Simulation summary

MoWZr (space group I4mm, No. 107) | MACE-MPA-0 (machine-learned potential) | formation enthalpy -0.01 eV per atom